Computed values

We ran MACE-MPA-0 (machine-learned potential) on rutile hafnium dioxide and found that its energy relative to the fluorite phase is -51.99 meV per atom. When rutile-type ZrO2 in P42/mnm is calculated with r²SCAN, the energy relative to the fluorite phase is 5.68 meV per atom.